{"formula": "tantalum disilicide (TaSi2)", "sg": "P6_222", "case": "Ge incorporated on the Si sublattice", "xc": "RPBE + defect scattering theory", "remark": "not checked against measurements", "Δρ0,avg/c in the dilute limit [μΩ cm per at.%]": 0.869}